DFT results

[PBEsol] ZrHfC in R3m (remark: without LO-TO splitting): top zone-centre optical mode = 590 cm^-1
[PET-OMAD-S+D3(BJ) (machine-learned potential)] ordered Cd0.5Zn0.5S in P-4m2 (remark: without LO-TO splitting): top zone-centre optical mode = 317 cm^-1
[PBEsol] D022 TaAl3 (remark: without LO-TO splitting): top zone-centre optical mode = 361 cm^-1
[PBEsol] CaAl2Si2 in P-3m1 (remark: without LO-TO splitting): top zone-centre optical mode = 380 cm^-1
[MEAM (force field)] L12 PdCu3, (001) plane strained biaxially by +1.6% (remark: without LO-TO splitting): top zone-centre optical mode = 211 cm^-1
[PET-OMAD-S (machine-learned potential)] hexagonal close-packed Lu, pressurized to 1.5 GPa (remark: without LO-TO splitting): top zone-centre optical mode = 118 cm^-1
[PBEsol] NbCo2Al in P4/mmm (remark: without LO-TO splitting): top zone-centre optical mode = 350 cm^-1
[SCC-DFTB (tight binding)] hcp Ag in P63/mmc, at 4.5 GPa (remark: without LO-TO splitting): top zone-centre optical mode = 110 cm^-1